Computed values

With rev-vdW-DF2, we obtain for Al(CH3)F2* → AlF2* + CH3* on the Al-terminated γ-TiAl (110) surface (remark: this method missed its lab check; only an estimate, as no saddle converged) an activation energy from the adsorbed reactant of 0.80 eV and an apparent activation energy relative to the gas-phase reactant of -1.09 eV.

Calculations on a neutral B atom on Ge's site in Ge(110) surface covered with adsorbed hydrogen (surface supercell of 1.36 nm²) with r2SCAN+rVV10 (remark: this method missed its lab check) yield a segregation energy from the 6th layer to the outermost layer, negative when segregation is favoured of -0.42 eV, a total-energy difference E_2nd layer − E_6th layer of -0.05 eV, a 6th-to-3rd-layer segregation energy, negative when segregation is favoured of 0.00 eV, an E_seg(6→4), negative = favourable of -0.01 eV and a segregation energy from the sixth atomic layer to the top atomic layer, with that site's H gone to the gas as ½ H2 (negative if favourable) of 0.32 eV.

With r2SCAN+rVV10, we obtain for an O atom (in CH2O; bonded to C, and to 2 Ru of the surface) of the adsorbed product of the step OMe* → H2C=O* + H* (earlier: OMe is adsorbed alone) on bare Ru(0001) (coverage 0.99 per nm²) (remark: the product may have lower forms) a d_O-C of 1.40 Å, a bond length between adsorbate O and surface Ru of 2.12 Å and a vertical offset Δz from the highest non-H atom of the pre-adsorption surface of 1.7 Å.

Calculations on the reaction Si-H* + Si(nPr)(OMe)3 → Si-OMe* + SiH(nPr)(OMe)2 (Si(nPr)(OMe)3 = trimethoxy(propyl)silane) on H-capped silicon (100)-(2×1) surface, one H on each atom of the dimers (1.18 nm² slab cell, gas phase at 10 Pa) with transition-state theory on ωB97M-V//r2SCAN+rVV10 (remark: r2SCAN+rVV10 missed its lab check on sticking probabilities) yield a log10 of the site-normalized net reaction rate in s⁻¹ at 150 °C, with competing channels neglected of -14.2, a log10 of the site-normalized net reaction rate in s⁻¹ at 250 °C, with competing channels neglected of -12.3, a log10 of the site-normalized net reaction rate in s⁻¹ at 350 °C, with competing channels neglected of -11.0 and a log10 of the site-normalized net reaction rate in s⁻¹ at 450 °C, with competing channels neglected of -10.1.

Calculations on the product complex of the gas-phase reaction MoOF4 + Si(NH2)3 → MoOF3 + SiF(NH2)3 (doublet; second reactant: a molecular model of a K centre, which is a threefold Si with an unpaired electron; surface modeled: silicon nitride) with ωB97X-D3(BJ) yield a net spin population (α − β) on the first reactant moiety of 0.98.

Calculations on a free-standing 0.71 nm thick (111) film of Al3Sc (space group Pm-3m) (3 atomic layers, with 3.5 O atoms/nm² adsorbed in an ordered layer on the top face, 300 K, current along [10-1]) with PBEsol on rescaled r2SCAN geometries (remark: not checked against measurements) yield a width-normalised ballistic conductance for a chemical potential shift of -0.2 eV of 3.74 G₀/nm, a width-normalised ballistic conductance for a chemical potential shift of -0.1 eV of 3.92 G₀/nm, a width-normalised ballistic conductance for a chemical potential shift of +0.1 eV of 3.09 G₀/nm and a width-normalised ballistic conductance for a chemical potential shift of +0.2 eV of 3.20 G₀/nm.

With r2SCAN, we obtain for Ti_Hf-H_i in hafnon (hafnium orthosilicate) (charge +1, C1 symmetry, local vibrational mode: the 4th highest of 4, in a phonon gap) a KE(defect H)/KE(mode) of 0.36, a modal KE fraction (O neighbour, 0.99 Å from defect H) of 0.32, a fraction of the mode's kinetic energy on a nearby Si atom of 0.21 and a vibration angle of the defect's H atom with respect to the c-axis of 22 °.

Calculations on rock salt GaN with Mg on 8.33% of the cation sites and O on 8.33% of the anion sites (stress-free, one quasi-random Ga44Mg4N44O4 cell) with HSE06 on r2SCAN+rVV10 geometries (remark: the same calculation in r2SCAN+rVV10 missed its lab check) yield a total energy relative to the wurtzite structure of 803.5 meV per formula unit.

Calculations on an isolated pair of neutral Ti and Pd atoms (lowest electronic state found, head-on collision, by centre-of-mass energy) with scalar-relativistic r2SCAN (remark: not checked against measurements; r2SCAN's free Ti atom has a configuration that isn't the lowest in CCSD(T)) yield a minimum internuclear distance at a collision energy of 1 eV of 1.658 Å, a minimum internuclear distance at a collision energy of 3 eV of 1.586 Å, a minimum internuclear distance at a collision energy of 10 eV of 1.443 Å, a minimum internuclear distance at a collision energy of 30 eV of 1.260 Å, a minimum internuclear distance at a collision energy of 100 eV of 1.022 Å and a minimum internuclear distance at a collision energy of 300 eV of 0.806 Å.

With r2SCAN on r2SCAN+rVV10 geometries, we obtain for a Mo atom (in HMoO3; bonded to 3 O, and to O of the surface) of the adsorbed product of the step O-MoO2Cl* + H2O → O-MoO2(OH)* + HCl (earlier: MoO2Cl2 binds at O-H and loses Cl as HCl) on amorphous InGaZnO4 with 6.9 OH per nm² (coverage 0.86 per nm²) (remark: one small patch, and a learned potential made the glass; the surface is metastable, as it has a lower form; the product may have lower forms) a ground-state q_Bader(Mo) of 2.67 e.

Calculations on P_N-F_i in wurtzite gallium(III) nitride (charge 0, spin 1/2, about Cs symmetry, nucleus: P with 1 F at 2.07 Å and 4 Ga at 2.25 to 2.35 Å, part of the defect and with the most spin) with r2SCAN on HSE06 geometries (remark: this charge is never the stable one; the isotropic part lacks core polarization) yield a ³¹P isotropic hyperfine interaction a_iso of 254 MHz and a dipolar ³¹P hyperfine coupling T (A∥ = A_iso + 2T) of 160 MHz.

With BEEF-vdW on rescaled rev-vdW-DF2 geometries, we obtain for H penetration into Cu(111) (weakest-bound H_ads of 8 per cell (15.8 atoms nm⁻²), starting in the first 2.15 Å below the surface and ending 2.15–4.3 Å below it, both at minimum-energy sites, coadsorbates staying on the surface) (remark: not checked against measurements; metastable, as a structure with another adatom moved lies lower; the saddle leads to a state with another adatom moved) an overall activation barrier Ea (not ZPE-corrected) of 0.19 eV.